Within DFT-HSE06, the Au₂PdSn₄ (010) surface [C2/m] (4.2 Å film) (remark: doubtful: it includes the strain energy of another functional's geometry) is found to have a surface energy of 0.68 J/m².
H substituting for O (site 2 of 3) in Ag6Mo2O7F3Cl [P3m1] (1 in 14) was studied in DFT-HSE06 (remark: doubtful), where its calculated widest gap near the Fermi level equals 2.166 eV.
CdO₅Zn₄ [I4̄] was studied in DFT-r2SCAN, where its formation energy equals -1.52 eV per atom.
Within PET-OMAD-S (machine-learned potential), CaCu₂NaS₄Y [P4̄2m] (remark: doubtful: the cell and its end members may not have kept one structure) is found to have an energy of mixing from Na3CaYS4 and Cu3CaYS4 in the P-43m structure of -31.37 meV/atom.
Within DFT-HSE06, the NiPt₂Ru₃ (010) surface [Cm] (4.1 Å film) (remark: doubtful: it includes the strain energy of another functional's geometry) is found to have a surface energy of 2.19 J/m².
Within DFT-PBEsol, the BaGaSb₃Sn (010) surface [P2₁/m] (9.0 Å film) is found to have a density of states within about 0.2 eV of the Fermi level of 0.231 states/eV per atom.
Within r2SCAN+D3(BJ), a 2D form of S₄Se₂Sn₂Ta [C2/m] (2 layers) is found to have a density of states within about 0.2 eV of the Fermi level of 0.189 states/eV per atom.
the Al₃Pt (100) surface [Pnma] (10.2 Å film) was studied in DFT-r2SCAN, where its density of states within about 0.2 eV of the Fermi level equals 0.304 states/eV per atom.